{"formula": "C_O defect near the interface between amorphous SiO2 and the amorphous InGaZnO4 beneath it", "case": "a-InGaZnO4 side of interface 2, d = 2.2 Å", "xc": "HSE06", "remark": "one site in one model; one charge is only metastable; includes a wider rearrangement of the stack; an unsure charge correction; this method missed its lab check", "+4/+3 CTL referenced to the VBM of amorphous InGaZnO4 [eV]": 4.54}